PdCu7In4 in P-3m1, +1% uniaxial strain along [11-20] by WC -> DOS within ~0.4 eV of EF 0.230 states/eV per atom